| compound | symmetry | case | functional | remark | result |
|---|---|---|---|---|---|
| dissociation of ZrOBr into ZrO and Br in the gas phase | - | - | CCSD(T)//ωB97X-D3(BJ) | not checked against measurements; some of this molecule's thresholds have a large triples correction; a ground state's spin is unsure | bond dissociation energy at 0 K 4.07 eV |
| hydroxylated monoclinic ZrO2(-111), with 4.5 bridging OH per nm² | - | reaction O-[C6H11]* + Ru(EtCp)2 → O-Ru(EtCp)* + [C6H11]EtCp (Ru(EtCp)2 = bis(ethylcyclopentadienyl)ruthenium) at a full inhibitor layer of 3-hexyne (bound by hexyne + H* → C6H11*; 3.0 per nm²), less one molecule per cell,, 1.33 nm² cell, gas at 10 Pa | transition-state theory on ωB97M-V//r²SCAN+rVV10 | not checked against measurements; from a constrained structure, not a true saddle; the reference layer relaxed to a lower form; with estimated vibrations | decadic logarithm of the rate coefficient in s⁻¹ for reaction out of the adsorbed state at 250 °C -22.8 |
| gas-phase dissociative electron attachment e⁻ + NiCp(OH) → NiCp⁻ + OH | - | - | ωB97M-V//ωB97X-D3(BJ) | not checked against measurements; a ground state's spin is unsure | thermochemical threshold at 0 K 3.33 eV |
| α-quartz SiO2 | P3_221 | Ga_Si center, total magnetic moment 2 μB for q = +1 and 1 μB for q = 0, metastable configuration at q = 0 | r²SCAN + one-dimensional multiphonon theory with HSE06 coupling | one charge would lose its carrier to a band; such values missed their lab check badly, and real capture can be far faster | σp(T = 300 K) for direct multiphonon capture of a hole at a defect of charge 0 1.7e-19 cm² |